Q: What does r2SCAN and r2SCAN+rVV10 give for lithium aluminum layered double hydroxide chloride (LiAl2(OH)6Cl) in P63/mcm?
A: The ε(0) is 6.7.

Q: What does r2SCAN and HSE06 give for LaPtCrO6 in P-31c?
A: The ε(0) is 28.2.

Task: estimate the r2SCAN and r2SCAN+rVV10 result for tantalum tetrachloride (TaCl4) in C2/m.
Answer: ε(0) 6.4

Q: What does r2SCAN meta-GGA give for MgGa2SiAs4 in I-42m?
A: The ε(0) is 12.5.

Q: What does r2SCAN+rVV10 and HSE06 give for Mg2MnSe3 in Imm2?
A: The ε(0) is 7.0.

Task: estimate the r2SCAN+U and HSE06 result for ScMoO4 in Pbcn.
Answer: ε(0) 34.6

Q: What does r2SCAN meta-GGA give for Ba3CaGe2O6 in P-3m1 (remark: has imaginary modes)?
A: The ε(0) is 16.7.

Q: What does r2SCAN and r2SCAN+rVV10 give for YInTeSe in R3m?
A: The ε(0) is 24.6.

Task: estimate the r2SCAN and HSE06 result for potassium hexafluoroosmate(V) (KOsF6) in R-3.
Answer: ε(0) 5.6

Task: estimate the r2SCAN meta-GGA result for Mg2ZnSb2 in P3m1.
Answer: ε(0) 33.8

Q: What does r2SCAN+U and HSE06 give for TiNbO4 in C2/m?
A: The ε(0) is 19.9.

Q: What does r2SCAN and HSE06 give for monoclinic cupric fluoride?
A: The ε(0) is 5.4.

Q: What does r2SCAN and HSE06 give for KGdPdO3 in C2/m?
A: The ε(0) is 13.1.

Task: estimate the r2SCAN and HSE06 result for Ba3Cu3Sc4O12 in I4/mcm.
Answer: ε(0) 22.7

Task: estimate the r2SCAN+U and HSE06 result for lanthanum chromium oxide (LaCrO3) in Pm-3m.
Answer: ε(0) 61.6

Q: What does r2SCAN meta-GGA give for CdPt3O6 in Cmmm?
A: The ε(0) is 14.9.

Q: What does r2SCAN meta-GGA give for BaPr2PdO5 in P4/mbm?
A: The ε(0) is 24.3.

Task: estimate the r2SCAN+U+rVV10 and HSE06 result for MnC2O4·2H2O in C2/c.
Answer: ε(0) 5.3

Task: estimate the r2SCAN meta-GGA result for KNdW2O8 in C2/m.
Answer: ε(0) 12.2

Task: estimate the r2SCAN and r2SCAN+rVV10 result for SrCaMgP2 in Cmc21.
Answer: ε(0) 14.6

Q: What does r2SCAN meta-GGA give for fluoro-tremolite Ca2Mg5Si8O22F2?
A: The ε(0) is 6.3.

Task: estimate the r2SCAN+U and HSE06 result for NaFe2(HPO4)(PO4) in P-1.
Answer: ε(0) 6.6

Task: estimate the r2SCAN meta-GGA result for Zn2Si2SbAs3 in C2.
Answer: ε(0) 13.5

Task: estimate the r2SCAN meta-GGA result for arsenopyrite-type RuSbTe in P21/c.
Answer: ε(0) 30.2

Q: What does r2SCAN meta-GGA give for BaCu4S3 in Cmcm (remark: has imaginary modes)?
A: The ε(0) is 21.5.

Task: estimate the r2SCAN meta-GGA result for ordered Ge0.125Si0.875 in P-43m.
Answer: ε(0) 12.0

Task: estimate the r2SCAN meta-GGA result for ordered Mg0.5Hg0.5O in R-3m.
Answer: ε(0) 8.2

Q: What does r2SCAN+rVV10 and HSE06 give for BaCaMnSe3 in Cmcm?
A: The ε(0) is 11.3.

Q: What does r2SCAN and HSE06 give for SrCuAs2O7 in P21/c?
A: The ε(0) is 8.0.

Task: estimate the r2SCAN and HSE06 result for orthorhombic perovskite copper(II) selenite.
Answer: ε(0) 9.9

Task: estimate the r2SCAN and r2SCAN+rVV10 result for germanium diiodide (GeI2) in P63mc.
Answer: ε(0) 39.7

Q: What does r2SCAN+U and HSE06 give for Ba2VO4 in P21/c?
A: The ε(0) is 17.7.